Simulation summary

Q: What does PBEsol on r2SCAN geometries give for Fe diffusion via vacancies in ruthenium monoaluminide in Pm3̄m (Ru sublattice, paired with V_Ru, rich limits at the elemental references or the onset of spontaneous vacancy formation, other compounds not considered) (remark: the same calculation in r2SCAN missed its lab check; an upper bound; diffusion in real samples may be far faster)?
A: The diffusion activation energy at the equilibrium vacancy concentration under Ru-rich conditions is 4.06 eV and the diffusion activation energy at the equilibrium vacancy concentration under Al-rich conditions is 2.81 eV.

Task: estimate the r2SCAN result for Ag diffusion via vacancies in titanium monocarbide in Fm3̄m (Ti sublattice, paired with V_Ti, rich limits at the elemental references or the onset of spontaneous vacancy formation, other compounds not considered) (remark: this method missed its lab check; a lower path may be missing; diffusion in real samples may be far faster).
Answer: diffusion activation energy at the equilibrium vacancy concentration under Ti-rich conditions 8.86 eV and diffusion activation energy at the equilibrium vacancy concentration under C-rich conditions 8.06 eV

Task: estimate the PBEsol on r2SCAN geometries result for Si diffusion via vacancies in nickel monoaluminide in Pm3̄m (Al sublattice, paired with V_Al, rich limits at the elemental references or the onset of spontaneous vacancy formation, other compounds not considered) (remark: the same calculation in r2SCAN missed its lab check; an upper bound; diffusion in real samples may be far faster).
Answer: diffusion activation energy at the equilibrium vacancy concentration under Ni-rich conditions 2.71 eV and diffusion activation energy at the equilibrium vacancy concentration under Al-rich conditions 3.83 eV

Q: What does PBEsol on r2SCAN geometries give for W diffusion via vacancies in zirconium in P6₃/mmc (substitutional on the Zr site, paired with V_Zr) (remark: the same calculation in r2SCAN missed its lab check on differences between solutes)?
A: The activation energy of diffusion with equilibrium vacancies is 2.79 eV and the diffusion activation energy at constant vacancy concentration is 0.61 eV.